compound, symmetry, case, functional, remark, C12 [GPa], C13 [GPa], C33 [GPa], C44 [GPa], maximum spin magnetic moment on a single atom [Bohr magnetons], νH
V2Fe, I4/mmm, on the lattice of V2Ru, r²SCAN, doubtful, 58.18, 71.85, 245.6, 93.13, 2.276, 0.220